Calculated properties

Compound & Space group & Case & Method & Remark & Result \\
\hline
melt-quenched amorphous InGaZnO4 (quench rate 3 K/ps) & - & Ga atom (bonded to 4 O; to 5 O without the defect; 2.33 Å from the defect) at an O vacancy (charge +2; the missing O was bonded to 2 Ga and 2 Zn; nearest metals Ga at 2.1 Å, Zn at 2.2 Å, Zn at 2.3 Å, Ga at 2.3 Å and In at 3.4 Å) & LAK on r²SCAN geometries & such values missed their lab check; a learned potential made the glass & ⁷¹Ga quadrupolar coupling constant C_Q 19.4 MHz \\
slab model of the tetragonal ZrO2 (101) surface (P42/nmc, free-standing, 5 cation layers) & - & indexed on a 3.6 × 3.6 × 5.2 Å cell, with 5 H2O taken up on each face per 45 Å² cell & r²SCAN+rVV10 & this method missed its lab check & surface formation energy (mean of both faces, relative to the crystal and free H2O at 0 K) -0.56 J m-2; total-energy change on adsorption per H2O added to the pristine slab (negative if stabilizing) -1.148 eV \\
NH2 adsorbate on the clean (0001) surface of titanium & - & coverage 0.84 per nm², intact & r²SCAN+rVV10 & the slab's magnetism is unchecked; the slab's magnetism is probably much exaggerated; at best metastable, as a reacted form is lower in r2SCAN+rVV10 & ΔΦ -0.31 eV; absolute Hirshfeld spin moment of the adsorbate 0.17 μB \\
surface reaction Al(CH3)3F(ads) + MoF5(ads) → Al(CH3)2F(ads) + Mo(CH3)F5(ads) on Mo(321) & - & - & harmonic transition-state theory on r²SCAN+rVV10//rev-vdW-DF2 & the same calculation in rev-vdW-DF2 missed its lab check on barriers; a bond is so stretched that an adsorbate may be little more than its pieces; the barrier may be far too high, as the path may not begin at the reactant's lowest pose; only an estimate, as no saddle converged & log10 of the forward rate constant in s⁻¹ at 200 °C, per site at unit coverages 1.3; log10 of the forward rate constant in s⁻¹ at 300 °C, per site at unit coverages 3.3; log10 of the forward rate constant in s⁻¹ at 400 °C, per site at unit coverages 4.7 \\
α-cristobalite SiO2(101) surface with 4.9 single silanol groups per nm² & - & surface O atom (bonded to H and Si, and to Si of the adsorbate; donating an H bond to O; 0.3 Å below the adsorbate-free surface's top heavy atom) beside intact adsorbed SiH2, coverage 0.61 per nm² & r²SCAN on r²SCAN+rVV10 geometries & at best metastable, as a reacted form is lower & Bader atomic charge q(O) in the electronic ground state -1.55 e; Q_Bader of O (final state, incl. core-hole charge) -0.94 e \\
In2O3 in the amorphous state & - & O atom (bonded to 4 In at 2.15 to 2.39 Å), defect-free, quenched sample 4 & HSE06 on r²SCAN geometries & such values missed their lab check; a learned potential made the glass & ¹⁷O C_Q 3.56 MHz \\
In-doped polar orthorhombic ZrO2 (Pca2₁) with In on 12.5% of cation sites and charge-compensating vacancies on 3.12% of O sites & - & stress-free, one quasi-random Zr28In4O62 cell, uniform polarization reversal with the polar and spacer layers swapping roles & GGA-PBEsol & not checked against measurements & switching barrier E_b 41.3 meV per formula unit; ΔE(reversed − initial), same dopant site occupancy 26.4 meV per formula unit; spontaneous polarisation along c, taken as half the switched charge 44.0 μC/cm² \\
gaseous AlCl2(AsH3)⁻ & - & in loosely held pieces, anion of: (arsine)dichloroaluminium & ωB97M-V//ωB97X-D3(BJ) & - & ground state multiplicity M 1 \\
*Ru(C2H5) + *O → *Ru(C2H4) + *OH on Ru(10-11) & - & - & optB88-vdW//rev-vdW-DF2 & the same calculation in rev-vdW-DF2 missed its lab check & transition-state energy relative to the separately adsorbed reactants 1.05 eV \\
metallic rhodium & #225 & freestanding 0.67-nm-thick (110)-oriented thin film, 5 atomic layers, with 9.8 H atoms/nm² adsorbed in an ordered layer on the top face & PBEsol on rescaled r²SCAN geometries & functionals differ widely on its moments & largest atomic moment, m_max 0.00 μB \\
a free-standing (101) film of 4 cation layers cut from anatase (I41/amd) TiO2 & - & 2×1 cell, with 1 NH3 taken up on each face per 39 Å² cell & r²SCAN+rVV10 & not checked against measurements; sensitive to the arrangement of H & avg. bond length of NH3 bound to 1 cation (lower-E_vac face) 2.28 angstrom; average Bader charge of NH3 bonded to 1 cation on the surface with the lower vacuum level 0.09 e; average bond length d_avg of O coordinated to 2 metal atoms at the surface with lower E_vac 1.85 angstrom; Bader charge averaged over O sites bound to 2 cations on the face of lower vacuum level -1.09 e; average bond length d_avg of O coordinated to 3 metal atoms at the surface with lower E_vac 1.97 angstrom; Bader charge averaged over O sites bound to 3 cations on the face of lower vacuum level -1.20 e \\
β-trisilicon tetranitride & #176 & C–C defect pair (C_Si–C_Si), charge -2, Cs symmetry, atom: one of the defect's two C, with 3 N and 1 C as neighbours & r²SCAN & further local modes may be missing & largest eigenvalue of the on-site force-constant matrix (all other atoms held fixed) 43.3 eV/Å²; self-force constant along the middle principal axis with the rest of the lattice frozen 32.8 eV/Å²; lowest eigenvalue of the single-atom Hessian (all other atoms frozen) 27.3 eV/Å² \\
gaseous Si(allyl)Me3 & - & - & PBE0-D3(BJ) & - & minimum Si-C distance from the central atom to a ligand 1.874 angstrom; maximum Si-C distance between the central atom and its ligands 3.737 angstrom; partial charge on the central Si from IAO population analysis 1.19 e; q_Bader(Si), central atom 2.83 e \\
slab of Si(111) whose top-layer atoms are each capped with one H & - & etch step (*Si)3Si• + CF3I(g) → (*Si)3SiI + CF3(g) (the dangling bond taking I from CF3I), 1.15 nm² cell & HSE06-D3(BJ)//r²SCAN+rVV10 & its k-points omit Γ, so the gap may be too wide & bottom of the slab's unoccupied states relative to vacuum at the end of the step, with any evolved gas removed -3.61 eV \\
HfO2/Si(001) interface & - & Hf atom (bonded to 5 O at 2.04 to 2.21 Å and 1 Si at 2.93 Å; 1.9 Å from the defect's centre; 2.5 Å into the amorphous HfO2 from the interface) at an O vacancy (charge 0; 0.9 Å into the amorphous HfO2 from the interface) in a stack & PBEsol ΔSCF on HSE06 geometries & atoms' shifts narrowly missed their lab check; one small model of the interface; the frozen core made Hf's shifts 21% too large in test molecules & Hf 4f core-level shift with respect to the mean binding energy in the interior of a-HfO2 without the defect -0.16 eV; Hf 4f initial-state shift with respect to the average binding energy in the interior of the amorphous HfO2 without the defect 0.35 eV; core-hole relaxation contribution to the Hf 4f chemical shift vs. the defect-free a-HfO2 interior average -0.51 eV \\
reaction Al(CH3)2Cl* → Al(CH3)2* + Cl* on Al-terminated θ-CuAl2(001) precovered with 6.8 CH3 per nm² & - & 1.46 nm² cell & rev-vdW-DF2 & this method puts whole depositions too far uphill; the surface itself rearranges; the layer rearranges into a higher form than its reference, and a lower one may exist & reaction energy E_rxn, non-interacting separate adsorbates 0.57 eV \\
wurtzite GaN & P63mc & Li on Ga's site, charge 0, spin 1, about Cs symmetry, nucleus: Ga with 4 N at 1.94 to 1.95 Å, 3.54 Å from the atom with the most spin & DD-PBE0 on HSE06 geometries & the isotropic part lacks core polarization & Fermi contact term for ⁶⁹Ga -6.58 MHz; b(⁶⁹Ga) (axial hf term, A∥ = a + 2b) 0.25 MHz \\
third transition state in the aqueous cleavage of the Si-O bond of Si(OSi(OH)3)(OH)2-OSi(OH)3 (a cluster model of SiO2) by HF & - & 3 further explicit waters, etchant at 1 mol/L, associative path; at this point: Si-O breaks & B3LYP-D4/C-PCM & - & Si–O distance to the leaving group 2.260 angstrom; imaginary frequency magnitude 138 cm⁻¹ \\
gas-phase abstraction Rh(cod)Cp + OH → Rh(cyclo[CH2CH2CHCHCH2CHCHCH])Cp + H2O & - & cod: 1,5-cyclooctadiene & ωB97M-V//ωB97X-D3(BJ) & this method missed its lab check on activation energies & enthalpy of activation at 298 K (doublet pathway, from separated reactants) -2.5 kJ/mol \\
ordered Hf0.5Zr0.5O2 & #4 & W incorporated on the Hf sublattice (W_Hf), an ordered alloy & DD-RSH-CAM & - & zero-phonon line for hole capture in charge state +1 3.61 eV; relaxation energy for hole capture in charge state +1 1.07 eV; mean energy of the phonons coupled to hole capture by a centre of charge +1 77 meV; lower-bound Huang-Rhys factor for capture of a hole by the defect with charge +1 14.0; classical nonradiative hole-trapping barrier (defect charge +1 before capture) 1.50 eV; peak emission energy E_em for hole capture at charge +1 (if radiative) 2.54 eV \\
diplatinum silicide & #139 & (103)-oriented surface, outer planes as cut: Pt/Pt/Si/Pt at depths of 0.0/0.9/1.3/1.8 Å, axes: 4.0 × 4.0 × 6.0 Å & optB88-vdW//rev-vdW-DF2 & not checked against measurements & surface formation energy (at mid-range chemical potentials) 1.81 J m-2 \\
free pair of neutral fluorine and potassium atoms & - & lowest electronic state found, classical scattering by the repulsive part of the potential, by centre-of-mass energy & scalar-relativistic MP2 & not checked against measurements & momentum-transfer cross section at 100 eV 2.22 Å²; momentum-transfer cross section at 300 eV 1.28 Å²; momentum-transfer cross section at 1000 eV 0.595 Å²; momentum-transfer cross section at 3000 eV 0.237 Å² \\
a free-standing (11-20) film of 6 cation layers cut from α (corundum, R-3c) Al2O3 & - & indexed on a 4.8 × 4.8 × 13.0 Å cell, in-plane lattice relaxed, with areas as cut, bare & LDA on r²SCAN+rVV10 geometries & not checked against measurements & surface formation energy (mean of both faces) 2.38 J m-2; energy relative to the bulk α (corundum, R-3c) phase 439.1 meV per cation; absolute difference in E_vac between the top and bottom surfaces 0.00 eV \\
AlN(10-10) fully covered with Al–NH2 and N–H groups (one adsorbate per top-layer Al or N) & - & gain peak (mostly the symmetric N-H stretch of weakly hydrogen-bonded NH2 bonded to Al; the lower in wavenumber of 2 such) in the infrared difference spectrum (after less before, reacting groups only, field normal to the surface, 20 cm-1 line width) of the step N-H* + MoO2Cl2 → N-MoO2Cl* + HCl, 0.9 nm² cell & r²SCAN+rVV10 & not checked against measurements; the product may have lower forms & IR intensity increase ΔI per cell, as one line of the same peak height 4.1 km/mol \\
Y2Si2O7 in the amorphous state & - & reaction Y-O + HF → Y-F + H-O of one molecule with one Y-O bond, at one 2.44 Å bond picked as typical, with the attacked Y bonded to 7 O, and the leaving O to 1 Si and 2 Y at angles of 102° and 136° to the bond & PBE0-D3(BJ) on r²SCAN+rVV10 geometries & the same calculation in r2SCAN+rVV10 missed its lab check on reaction energies; a learned potential made the glass; other bonds change too; the search is unsure in glasses with a metal; the molecule falls apart with no barrier & product-state energy with the free molecule plus empty glass as the zero of energy (negative = more stable) -0.60 eV \\
ZrO2:(Y,Ta) in the polar Pca2₁ phase, on 6.25% and 6.25% of cation sites respectively & - & (001) film at +2% biaxial strain, one quasi-random Zr28Y2Ta2O64 cell, uniform polarization reversal through the tetragonal structure & r²SCAN+rVV10 & the band's highest image may be no saddle; the tetragonal structure is no minimum here, so the path may pass by others & volume per cation site at the transition state 35.09 Å^3; computed bandgap (at the transition state) 4.43 eV \\
Sn adatom on free-standing single-layer hexagonal BN with a four-atom vacancy (one N plus its three nearest neighbours) and 6 O-substituted rim atoms & - & - & rev-vdW-DF2 on r²SCAN+rVV10 geometries & the same calculation in r2SCAN+rVV10 missed its lab check & depth of the deepest binding site below the free-atom energy (positive if bound) 0.51 eV; saddle-point energy for permeation relative to the free atom 0.64 eV; lowest-energy-site energy with respect to an adatom on the pristine monolayer 0.01 eV; transition-state energy for passing through the sheet, relative to an adatom on the pristine sheet 1.15 eV \\
amorphous mixed oxide of indium, gallium and zinc in the atomic proportions 3:1:2 & - & O atom (neighbours Zn at 1.98 Å (which has 4 O), In at 2.13 Å (6 O), In at 2.19 Å (6 O), In at 2.23 Å (5 O)), defect-free, quenched sample 2 & r²SCAN ΔSCF & not checked against measurements; a learned potential made the glass & ΔE_B(O 1s) with respect to the pristine-film O average -0.52 eV \\
TiN(100) surface carrying 2.8 adsorbed hydrogen atoms per nm², with no adsorbates beforehand & - & 0.71 nm² cell & rev-vdW-DF2//r²SCAN+rVV10 & - & work function 4.70 eV; work function shift with respect to the unmodified surface 1.52 eV \\
otherwise Cl-covered Ge(001)-2×1 & - & reaction SiH3CH3(g) → SiH2CH3* + H* (dissociative adsorption) at the two atoms of one dimer (bare Ge and bare Ge), 2.56 nm² cell & rev-vdW-DF2//r²SCAN+rVV10 & r2SCAN+rVV10 missed its lab check on barriers & surface reaction barrier from the adsorbed reactant, E_act 0.87 eV; transition-state energy relative to the separated reactants 0.05 eV; energy barrier of the reverse step 1.45 eV \\
zincblende Si0.5Ge0.5 & - & N incorporated on the Si sublattice (N_Si), an ordered alloy, in its lowest form at each charge & DD-r²SCAN & not checked against measurements & one third of the trace of the isotropic elastic dipole tensor, Tr(P)/3, in the 0 charge state (positive if the defect expands the lattice) -10.9 eV \\
Ga-doped wurtzite Al0.67Sc0.33N with Ga on 16.7% of cation sites & - & (0001) film at 0% biaxial strain, one quasi-random Al24Sc16Ga8N48 cell, uniform polarization reversal through the layered hexagonal structure & r²SCAN & not checked against measurements & switching barrier E_b 276.8 meV per formula unit; ΔE(reversed − initial), same dopant site occupancy 1.9 meV per formula unit \\